Simulation summary

1. monoclinic HfO₂(-111) hydroxylated to 2.3 bridged and 2.3 terminal OH groups/nm², surface Hf atom (bonded to 5 O, and to O of the adsorbate; 1.5 Å below the adsorbate-free surface's top heavy atom) beside intact adsorbed MeCHO, at a coverage of 0.76/nm²: PBEsol ΔSCF on r²SCAN+rVV10 geometries (remark: its lab check passed, but had no case like this; its calibration, in a metal, may not carry over; a bond of the surface opens; less sure for a transition metal in a compound) core-level Hf 4f7/2 binding energy (from the vacuum level of the adsorbate-free surface, calibrated to one measured line) 20.86 eV
2. OH-terminated α-cristobalite SiO₂(101) bearing 4.9 single Si–OH groups per square nanometer, Hf atom (bonded to 4 O, and to 2 O of the surface) of intact adsorbed Hf(OMe)4, at a coverage of 0.61/nm²: r²SCAN ΔSCF on r²SCAN+rVV10 geometries (remark: its lab check passed, but had no case like this; its calibration, in a metal, may not carry over; less sure for a transition metal in a compound) core-level Hf 4f7/2 binding energy (from the vacuum level of the adsorbate-free surface, calibrated to one measured line) 21.70 eV